{"compound": "W at an Ti site in a-TiN", "system": "site-averaged", "method": "RPBE on r2SCAN geometries", "remark": "not checked against measurements; a learned potential made the glass; the electronic state varies in some hops; sites were chosen for an easy hop of the host's atom", "Em into a neighbouring V_Ti [eV]": 1.87, "Ea(vacancy hop) − Ea(Ti self-hop), from barrier difference minus vacancy binding [eV]": 0.55}